Computed values

the gas-phase dissociation SiHMe(OEt)⁻ → SiH(OEt) + CH3⁻ was studied in ωB97M-V//ωB97X-D3(BJ) (remark: not checked against measurements), where its 0 K dissociation energy equals 3.21 eV.